Calculated properties

alpha-Ta2C (space group P-3m1), -1.2% biaxial strain in the (0001) plane by DFT (PBEsol) → ρ × λ parallel to the c axis 21.61 10⁻¹⁶ Ω m², strain energy 7.419 meV/atom, mean biaxial stress (tension positive) -7.281 GPa
hcp Mg (space group P63/mmc) by DFT (PBE) → ρ × λ parallel to the c axis 9.101 10⁻¹⁶ Ω m²
SrZn5 (space group No. 191) by DFT (r2SCAN) → ρ × λ parallel to the c axis 11.07 10⁻¹⁶ Ω m²
CaNi2P2 (space group No. 139) by DFT (r2SCAN) → ρ × λ parallel to the c axis 10.25 10⁻¹⁶ Ω m²
Ag2GaIn (space group No. 123) by DFT (r2SCAN) → ρ × λ parallel to the c axis 9.126 10⁻¹⁶ Ω m²
GeTaV (space group No. 156) by DFT (PBEsol) → ρ × λ parallel to the c axis 15.66 10⁻¹⁶ Ω m²
anti-CdI2-type disilver monofluoride by DFT (PBEsol) → ρ × λ parallel to the c axis 70.19 10⁻¹⁶ Ω m²
C2HfTa (space group No. 123), superlattice period 1 + 1 by PW91 → ρ × λ parallel to the c axis 9.055 10⁻¹⁶ Ω m²
Cu2Na (space group No. 191) by DFT (PBEsol) → ρ × λ parallel to the c axis 20.88 10⁻¹⁶ Ω m²
CSVW (space group No. 160) by DFT (r2SCAN) → ρ × λ parallel to the c axis 12.46 10⁻¹⁶ Ω m²
Pd2BC2 (space group I4/mmm) by DFT (r2SCAN) → ρ × λ parallel to the c axis 17.05 10⁻¹⁶ Ω m²
TiAl (space group P4/nmm), 2 + 2 superlattice by DFT (PBEsol) → ρ × λ parallel to the c axis 11.64 10⁻¹⁶ Ω m²
CNTiW (space group No. 123) by DFT (PBEsol) → ρ × λ parallel to the c axis 4.915 10⁻¹⁶ Ω m²
AsNbSi (space group No. 129), -3.6% biaxial strain parallel to (001) by DFT (PBEsol) → ρ × λ parallel to the c axis 68.70 10⁻¹⁶ Ω m², strain energy 51.07 meV/atom, mean biaxial stress (tension positive) -15.16 GPa
ditantalum silicide (Ta2Si) (space group No. 140) by DFT (r2SCAN) → ρ × λ parallel to the c axis 14.60 10⁻¹⁶ Ω m²
rhenium diboride (ReB2) (space group No. 166) by DFT (PBEsol) → ρ × λ parallel to the c axis 12.67 10⁻¹⁶ Ω m²